First-principles data

formula	symmetry	case	functional	remark	minimum boron–silicon separation r_min [Å]	B–Si distance to the 2nd nearest Si atom [Å]	interatomic distance r(B–Si) to the 3rd through 4th closest Si atoms [Å]
diamond cubic Si	Fd-3m, No. 227	B interstitial defect, q = -1	GGA-PBEsol	rough, as its electronic state depends on the k-points	1.96	2.00	2.06